Within r2SCAN, an In atom (bonded to 6 O; 3.73 Å from the defect) at an O vacancy (charge 0; the missing O was bonded to 2 In and 2 Zn; nearest metals In at 1.8 Å, Zn at 2.0 Å, Zn at 2.1 Å, In at 2.4 Å and Zn at 3.2 Å) in a-In–Ga–Zn–O with cation ratio In:Ga:Zn = 3:1:1 (remark: not checked against measurements; a learned potential made the glass; with the core hole its sign may differ) is found to have an initial-state In 1s core-level binding energy shift relative to the In average in the defect-free film of 0.16 eV and an initial-state In 1s core-level binding energy shift relative to the same atom in the defect-free structure of -0.06 eV.